| Compound | System | Theory | Remark | Hf 4f7/2 core-level shift with respect to the substrate line [eV] |
|---|---|---|---|---|
| fluorinated monoclinic HfO2(-111), with 18.3 F per nm² | surface Hf atom (bonded to 4 F and O, and to 2 N of the adsorbate; 0.1 Å below the adsorbate-free surface's top heavy atom) beside intact adsorbed SiMe2(NMe2)2, coverage 0.76 per nm² | PBEsol ΔSCF on r²SCAN+rVV10 geometries | its lab check passed, but had no case like this; the surface is metastable, as it has a lower form; a bond of the surface opens; less sure for a transition metal in a compound | 1.10 |